Simulation summary

r2SCAN gives MnAs2O6 [P-31m] (remark: with a gain too small to trust) a spin-spiral rotation angle per unit length of 520 ° per nm, a spin-spiral wavelength λ of 7 angstrom and an angle away from parallel or antiparallel alignment for the spiral's nearest rotating spins of 68 °.